Zr<sub>8</sub>Cu (1 0 0) surface (space group I4/mmm, tetragonal), 9.5 Å thick layer
functional: PET-OMat-S (machine-learned potential)
surface energy σ: 1.66 J m-2

SrCaGe (10-10) surface (space group P-62m, hexagonal), 20.8 Å thick layer
functional: HSE03+SOC
remark: doubtful: it includes the strain energy of another functional's geometry
surface energy σ: 0.67 J m-2

Mg<sub>4</sub>FeRh<sub>5</sub> (1 0 1) surface (space group P4/mmm, tetragonal), 12.0 Å thick layer
functional: r²SCAN
surface energy σ: 2.01 J m-2

MnP-type ZrTe (space group Pnma), (110) surface, 6.7 Å film
functional: r2SCAN+D3(BJ)-ATM+SOC
remark: doubtful: it includes the strain energy of another functional's geometry
surface energy σ: 1.20 J m-2

Ge<sub>2</sub>C (1 1 0) surface (space group I4<sub>1</sub>/amd, tetragonal), 14.7 Å thick layer
functional: HSE06
remark: doubtful: it includes the strain energy of another functional's geometry
surface energy σ: 1.34 J m-2

Al<sub>2</sub>BAs<sub>3</sub> (0 1 0) surface (space group Imm2, orthorhombic), 17.1 Å thick layer
functional: r²SCAN
surface energy σ: 1.09 J m-2

Ti<sub>4</sub>Ru<sub>5</sub>Si (1 1 0) surface (space group P4/mmm, tetragonal), 8.6 Å thick layer
functional: HSE06
remark: doubtful: it includes the strain energy of another functional's geometry
surface energy σ: 2.73 J m-2

Ta5Mo4 (space group I4/mmm), (110) surface, 20.4 Å film
functional: MACE-MPA-0 (machine-learned potential)
surface energy σ: 2.70 J m-2

Ti<sub>4</sub>NbGe<sub>3</sub> (1 0 1) surface (space group I4/mcm, tetragonal), 11.3 Å thick layer
functional: HSE06
remark: doubtful: it includes the strain energy of another functional's geometry
surface energy σ: 1.91 J m-2

AgHg<sub>2</sub>AlSe<sub>4</sub> (1 0 0) surface (space group I-42m, tetragonal), 15.0 Å thick layer
functional: PET-OMat-S (machine-learned potential)
surface energy σ: 0.23 J m-2

LaSc<sub>2</sub>Ga<sub>4</sub> (1 0 0) surface (space group Immm, orthorhombic), 8.1 Å thick layer
functional: r2SCAN+SOC
remark: doubtful: it includes the strain energy of another functional's geometry
surface energy σ: 1.38 J m-2

Y3C2 (space group R-3m), (11-20) surface, 9.0 Å film
functional: PBEsol
surface energy σ: 1.56 J m-2

Y<sub>3</sub>CuAl<sub>3</sub>Ge<sub>2</sub> (10-10) surface (space group P-62m, hexagonal), 6.0 Å thick layer
functional: r²SCAN
remark: doubtful: it includes the strain energy of another functional's geometry
surface energy σ: 1.18 J m-2

IrIn (0 1 0) surface (space group C2/m, monoclinic), 8.9 Å thick layer
functional: PET-MAD-S 1.6 (machine-learned potential)
surface energy σ: 1.33 J m-2

Ti<sub>3</sub>MoGa<sub>2</sub> (1 0 0) surface (space group Cmmm, orthorhombic), 6.4 Å thick layer
functional: PET-OMAD-S (machine-learned potential)
surface energy σ: 2.05 J m-2

Ba<sub>2</sub>AuO<sub>2</sub>Br (11-20) surface (space group R-3m, rhombohedral), 6.4 Å thick layer
functional: r2SCAN+D4
surface energy σ: 0.59 J m-2

RuCoGaGe (1 1 0) surface (space group F-43m, cubic), 4.2 Å thick layer
functional: r²SCAN
surface energy σ: 1.28 J m-2

Ni3Cu7 (space group C2/m), (010) surface, 5.3 Å film
functional: LDA
remark: doubtful: it includes the strain energy of another functional's geometry
surface energy σ: 2.33 J m-2

half-Heusler VRuSb (space group F-43m), (110) surface, 8.4 Å film
functional: PBEsol
surface energy σ: 1.89 J m-2

Ti<sub>3</sub>Ga (1 0 0) surface (space group Pmmn, orthorhombic), 4.6 Å thick layer
functional: HISS
remark: doubtful: it includes the strain energy of another functional's geometry
surface energy σ: 2.26 J m-2

BaPdSn<sub>3</sub> (1 0 0) surface (space group I4mm, tetragonal), 4.9 Å thick layer
functional: BEEF-vdW
remark: doubtful: it includes the strain energy of another functional's geometry
surface energy σ: 0.56 J m-2

CoNi<sub>2</sub>Se<sub>4</sub> (0 0 1) surface (space group C2/m, monoclinic), 10.6 Å thick layer
functional: r2SCAN+SOC
remark: doubtful: it includes the strain energy of another functional's geometry
surface energy σ: 0.98 J m-2

NiTeS2 (space group R-3m), (11-20) surface, 3.4 Å film
functional: PBEsol
surface energy σ: 0.33 J m-2

YB<sub>4</sub> (1 0 1) surface (space group P4/mbm, tetragonal), 3.5 Å thick layer
functional: HSE06
remark: doubtful: it includes the strain energy of another functional's geometry
surface energy σ: 2.45 J m-2

HfTiSi<sub>2</sub>O<sub>8</sub> (0 0 1) surface (space group Immm, orthorhombic), 9.6 Å thick layer
functional: PBEsol
surface energy σ: 1.32 J m-2

CaAgGe2 (space group P21/m), (010) surface, 4.2 Å film
functional: r2SCAN+SOC
remark: doubtful: it includes the strain energy of another functional's geometry
surface energy σ: 0.85 J m-2

Pb5SnTe6 (space group C2/m), (010) surface, 6.8 Å film
functional: WC
remark: doubtful: it includes the strain energy of another functional's geometry
surface energy σ: 0.55 J m-2

MgPd<sub>8</sub> (1 0 0) surface (space group I4/mmm, tetragonal), 4.1 Å thick layer
functional: r²SCAN
surface energy σ: 1.83 J m-2

AgCuAl<sub>4</sub> (11-20) surface (space group P3m1, trigonal), 5.7 Å thick layer
functional: SevenNet-l3i5 (machine-learned potential)
remark: doubtful: the cells may differ in a second way, such as a distortion that only some of them made, so their differences needn't come from the stated change
surface energy σ: 0.89 J m-2

Ta<sub>4</sub>GaAlC<sub>2</sub> (11-20) surface (space group P-6m2, hexagonal), 4.6 Å thick layer
functional: r2SCAN+D3(BJ)-ATM
surface energy σ: 2.97 J m-2

MgCoAs (space group Pnma), (010) surface, 3.9 Å film
functional: r²SCAN
surface energy σ: 1.14 J m-2

Ga<sub>3</sub>AlPAs<sub>3</sub> (11-20) surface (space group P3m1, trigonal), 4.0 Å thick layer
functional: r²SCAN
surface energy σ: 0.58 J m-2